Simulation summary

The 96 O atoms in low-density a-InGaZnO$_{4}$ (ρ = 4.75 g/cm³) (defect-free, melt-quenched sample 3) was studied in HSE06 on r²SCAN geometries (remark: such values missed their lab check; a learned potential made the glass), where its mean absolute ¹⁷O NQCC (C_Q) over all O nuclei equals 4.53 MHz, its site-averaged magnitude of the ¹⁷O NMR quadrupolar coupling C_Q (70 sites with 3 metal atoms in the first coordination shell) equals 5.13 MHz and its site-averaged magnitude of the ¹⁷O NMR quadrupolar coupling C_Q (26 sites with 4 metal atoms in the first coordination shell) equals 2.93 MHz.

Within r²SCAN with semicore states, the 96 O atoms in non-crystalline In–Ga–Zn oxide with [In]:[Ga]:[Zn] = 5:1:3 (defect-free, melt-quenched sample 4) (remark: such values missed their lab check; a learned potential made the glass) is found to have a mean absolute ¹⁷O NQCC (C_Q) over all O nuclei of 3.08 MHz, a site-averaged magnitude of the ¹⁷O NMR quadrupolar coupling C_Q (28 sites with 3 metal atoms in the first coordination shell) of 4.85 MHz and a site-averaged magnitude of the ¹⁷O NMR quadrupolar coupling C_Q (68 sites with 4 metal atoms in the first coordination shell) of 2.36 MHz.